Simulation summary

crystal	case	method	remark	binding energy (positive if bound) relative to interstitial H 4.9 Å into the amorphous InGa3Zn2O8 (Fermi level at the VBM of amorphous InGa3Zn2O8) [eV]	binding energy (positive if bound) relative to interstitial H 4.9 Å into the amorphous InGa3Zn2O8 (Fermi level at mid-gap of amorphous InGa3Zn2O8) [eV]	binding energy (positive if bound) relative to interstitial H 4.9 Å into the amorphous InGa3Zn2O8 (Fermi level at the CBM of amorphous InGa3Zn2O8) [eV]
W on Ga's site with added H near the interface of amorphous HfO2 on amorphous InGa3Zn2O8	4.0 Å into the amorphous InGa3Zn2O8 from interface 1	r²SCAN	one site in one model; includes a wider rearrangement of the stack; not checked against measurements	0.25	0.25	0.25